We ran r²SCAN on LaPdCuSn2 [P21/m, No. 11] and found that its number of electrons in occupied 3d states per Cu atom is 9.7, its centroid of the occupied Cu 3d PDOS (EF = 0) is -3.17 eV, its number of electrons in occupied 5s states per Sn atom is 1.4, its centroid of the occupied Sn 5s PDOS (EF = 0) is -7.64 eV, its number of electrons in occupied 5p states per Sn atom is 2.9 and its centroid of the occupied Sn 5p PDOS (EF = 0) is -2.84 eV. We ran r²SCAN on Ca3Pd8Zn [R3m] and found that its number of electrons in occupied 4d states per Pd atom is 9.5, its centroid of the occupied Pd 4d PDOS (EF = 0) is -2.70 eV, its number of electrons in occupied 3d states per Zn atom is 10 and its centroid of the occupied Zn 3d PDOS (EF = 0) is -7.10 eV.